First-principles data

crystal & functional & remark & result \\
\hline
amorphous 62.5Al$_2$O$_3$·16.7HfO$_2$·16.7ZrO$_2$·4.2La$_2$O$_3$ & r²SCAN+rVV10 & a learned potential made the glass & isochoric specific heat capacity from harmonic phonons at 100 K 0.179 J/g·K; isochoric specific heat capacity from harmonic phonons at 150 K 0.299 J/g·K; isochoric specific heat capacity from harmonic phonons at 200 K 0.402 J/g·K; isochoric specific heat capacity from harmonic phonons at 250 K 0.485 J/g·K; isochoric specific heat capacity from harmonic phonons at 300 K 0.550 J/g·K; isochoric specific heat capacity from harmonic phonons at 400 K 0.637 J/g·K \\
amorphous (ZnO)$_{0.67}$(SnO$_2$)$_{0.33}$ & r²SCAN+rVV10 & a learned potential made the glass; this method failed its lab check; its conductivities tend to be low & κ$_{AF}$ at 100 K 0.466 W/mK; κ$_{AF}$ at 150 K 0.609 W/mK; κ$_{AF}$ at 200 K 0.705 W/mK; κ$_{AF}$ at 250 K 0.770 W/mK; κ$_{AF}$ at 400 K 0.869 W/mK; κ$_{AF}$ at 500 K 0.898 W/mK \\